formula	space group	system	theory	remark	result
SnSiGe2	R3m	B substituting for Si, 25% B	optB88-vdW	-	density of states N(E) averaged over approximately E<sub>F</sub> ± 0.4 eV 0.156 states/eV per atom
Li<sub>2</sub>Pd<sub>4</sub>ZnSn	R-3m, rhombohedral	In at the Zn position, 1 in 4	LDA	-	density of states N(E) averaged over approximately E<sub>F</sub> ± 0.4 eV 0.385 states/eV per atom
TiNb<sub>2</sub>Mo<sub>2</sub>N<sub>5</sub>	P3m1, trigonal	neutral Nb vacancy (site 2 of 2), 40-atom cell	PBE	-	density of states N(E) averaged over approximately E<sub>F</sub> ± 0.4 eV 0.370 states/eV per atom
TaMoSe<sub>3</sub>Te	P3m1, trigonal	P at the Te position, 1 in 4	rSCAN	-	density of states N(E) averaged over approximately E<sub>F</sub> ± 0.4 eV 0.399 states/eV per atom
In<sub>5</sub>NAs<sub>4</sub>	Cm, monoclinic	neutral As vacancy (site 3 of 4), 30-atom cell	PBE	-	density of states N(E) averaged over approximately E<sub>F</sub> ± 0.4 eV 0.158 states/eV per atom
Remeika phase Ca<sub>3</sub>Rh<sub>4</sub>Sn<sub>13</sub>	-	-	r2SCAN	-	density of states N(E) averaged over approximately E<sub>F</sub> ± 0.4 eV 0.376 states/eV per atom
VTaC<sub>2</sub>	P-6, hexagonal	-	revPBE	-	density of states N(E) averaged over approximately E<sub>F</sub> ± 0.4 eV 0.565 states/eV per atom
SrPt<sub>2</sub>	Fd-3m, cubic	-	PBEsol	-	density of states N(E) averaged over approximately E<sub>F</sub> ± 0.4 eV 0.567 states/eV per atom
NbWSSe<sub>3</sub>	Pmm2, orthorhombic	-	LDA	doubtful: the cells may differ in a second way, such as a distortion that only some of them made, so their differences needn't come from the stated change	density of states N(E) averaged over approximately E<sub>F</sub> ± 0.4 eV 0.429 states/eV per atom
Zr2CN	P4/mmm	neutral C-on-N antisite, 32-atom cell	r2SCAN	-	density of states N(E) averaged over approximately E<sub>F</sub> ± 0.4 eV 0.203 states/eV per atom
MoN	P6<sub>3</sub>/mmc, hexagonal	-	PBE	-	density of states N(E) averaged over approximately E<sub>F</sub> ± 0.4 eV 0.439 states/eV per atom
ZrTiSi2	P21/m	neutral Zr vacancy, 32-atom cell	r2SCAN	-	density of states N(E) averaged over approximately E<sub>F</sub> ± 0.4 eV 0.419 states/eV per atom
Ag2PdH2	I4/mmm	-	r2SCAN	-	density of states N(E) averaged over approximately E<sub>F</sub> ± 0.4 eV 0.138 states/eV per atom
ordered NbMoS<sub>0.5</sub>Se<sub>3.5</sub>	P3m1, trigonal	Sb at the Nb position (next to 3 S and 3 Se), 25% Sb	LAK	-	density of states N(E) averaged over approximately E<sub>F</sub> ± 0.4 eV 0.327 states/eV per atom
TiCo<sub>2</sub>Mn	Fm-3m, cubic	neutral Ti antisite on the Mn site, 32-atom cell	LDA	-	density of states N(E) averaged over approximately E<sub>F</sub> ± 0.4 eV 0.790 states/eV per atom; spin polarization ratio near the Fermi energy 0.29 %; M<sub>tot</sub> per cell 33.25 Bohr magnetons; max. atomic spin moment m<sub>s</sub> 2.787 Bohr magnetons
Ni2AlO4	I41/amd	Co substituting for Ni, 1 in 8	r2SCAN	not the ground state; doubtful	density of states N(E) averaged over approximately E<sub>F</sub> ± 0.4 eV 0.375 states/eV per atom; spin polarization ratio near the Fermi energy 13.86 %
Ti<sub>2</sub>NbCo<sub>9</sub>	Cmmm, orthorhombic	Ni at the Co position (site 3 of 4), 5.56% Ni	r2SCAN	-	density of states N(E) averaged over approximately E<sub>F</sub> ± 0.4 eV 1.034 states/eV per atom
LaPd<sub>2</sub>As<sub>2</sub>	I4/mmm, tetragonal	Pt at the Pd position, 1 in 10	PBE	-	density of states N(E) averaged over approximately E<sub>F</sub> ± 0.4 eV 0.379 states/eV per atom
1T-PtSe<sub>2</sub>	-	-	r2SCAN+rVV10	-	density of states N(E) averaged over approximately E<sub>F</sub> ± 0.4 eV 0.208 states/eV per atom
(11-20)-oriented hexagonal close-packed Zr surface	-	6.4 Å film	PBEsol+SOC	doubtful: the cells may differ in a second way, such as a distortion that only some of them made, so their differences needn't come from the stated change	density of states N(E) averaged over approximately E<sub>F</sub> ± 0.4 eV 1.444 states/eV per atom
ZrTa<sub>4</sub>C<sub>5</sub>	R-3m, rhombohedral	B at the C position (site 3 of 3), 20% B	PBE	-	density of states N(E) averaged over approximately E<sub>F</sub> ± 0.4 eV 0.299 states/eV per atom
CoAl	R-3m, rhombohedral	-	PBE	doubtful	density of states N(E) averaged over approximately E<sub>F</sub> ± 0.4 eV 0.446 states/eV per atom
TaNbCS<sub>2</sub>	-	ultrathin sheet	rev-vdW-DF2	-	density of states N(E) averaged over approximately E<sub>F</sub> ± 0.4 eV 0.283 states/eV per atom
S phase (MgCuAl<sub>2</sub>)	-	-	PBEsol	-	density of states N(E) averaged over approximately E<sub>F</sub> ± 0.4 eV 0.264 states/eV per atom